DFT results

Within PET-OMat-S+D3(BJ) (machine-learned potential), a two-dimensional (2D) nanosheet of SrThBr6 [Pmma, no. 51] (1 layer) is found to have a cleavage energy of 0.23 J/m^2.

A two-dimensional (2D) nanosheet of HfZrV2Se8 [C2/m, no. 12] (2 layers) was studied in rVV10, where its cleavage energy equals 0.45 J/m^2.

A two-dimensional (2D) nanosheet of HfPt2S3Se3 [Cm, no. 8] (1 layer) was studied in HSE06+D3, where its cleavage energy equals 0.29 J/m^2.

A two-dimensional (2D) nanosheet of InSbGeTe4 [R3m, no. 160] (2 layers) was studied in r²SCAN+rVV10, where its cleavage energy equals 0.35 J/m^2.

Within r²SCAN+D3(BJ), a sheet of Zr3NbTe8 [R-3m] (1 layer) is found to have a cleavage energy of 0.34 J/m^2.

Within HSE06+D3, a sheet of Sb2SSe2 [R-3m] (1 layer) is found to have a cleavage energy of 0.24 J/m^2.

A two-dimensional (2D) nanosheet of CuV2F12 [P-1, no. 2] (2 layers) was studied in rVV10, where its cleavage energy equals 0.24 J/m^2.

A sheet of MgSb2F8 [C2/m] (1 layer) was studied in r²SCAN+D3(BJ), where its cleavage energy equals 0.36 J/m^2.

Within PET-OMat-S+D3(BJ) (machine-learned potential), a sheet of W3MoS7Se [Pm] (2 layers) is found to have a cleavage energy of 0.55 J/m^2.

Within r²SCAN+D3(BJ), a sheet of InGa5Te4S2 [Cm] (1 layer) is found to have a cleavage energy of 0.25 J/m^2.

A two-dimensional (2D) nanosheet of HfTiS2Se2 [Pm, no. 6] (1 layer) was studied in r²SCAN+D3(BJ), where its cleavage energy equals 0.36 J/m^2.

Within r²SCAN+D3(BJ), a two-dimensional (2D) nanosheet of Pd2Se3 [Cmcm, no. 63] (3 layers) is found to have a cleavage energy of 0.40 J/m^2.